amorphous SiO2 with 4.1 OH groups/nm², C atom (in C7H9O2Si; bonded to H and 2 C; one of 5 alike) of the adsorbed product of the step O-SiPh(OMe)2* + H2O → O-SiPh(OH)(OMe)* + MeOH (earlier: SiPh(OMe)3 binds at O-H and loses OMe as MeOH), adsorbate coverage of 0.69 per nm² by r2SCAN on r2SCAN+rVV10 geometries (remark: one small patch, and a learned potential made the glass; the surface is metastable, as it has a lower form; the product may have lower forms) -> ground-state QTAIM charge of C -0.11 e, Bader charge of C with the core hole (hole charge included) -1.24 e, extra electrons in the adsorbate's Bader volumes with the core hole relative to the ground state (overestimate of charge transfer) 0.06, initial-state C 1s CLS range over like atoms (max − min) 0.27 eV